- SiO2/4H-SiC(11-20) system with nitrogen incorporation, Si atom (bonded to 1 H at 1.48 Å, 1 N at 1.81 Å and 2 C at 1.82 to 1.92 Å; 5.7 Å from the defect's centre; 0.7 Å into the 4H-SiC from the interface) at interstitial H (charge -1; 2.4 Å into the amorphous SiO2 from the interface) in a stack: PBEsol ΔSCF on HSE06 geometries (remark: atoms' shifts narrowly missed their lab check; one small model of the interface; the frozen core made Si's shifts 12% too large in test molecules) Si 2p BE shift (reference: mean peak position inside defect-free 4H-SiC) -0.49 eV, Si 2p ΔBE (initial-state part, ref. mean BE inside 4H-SiC without the defect) -0.80 eV, core-hole screening component of the silicon 2p XPS shift from the mean peak position inside the 4H-SiC without the defect 0.31 eV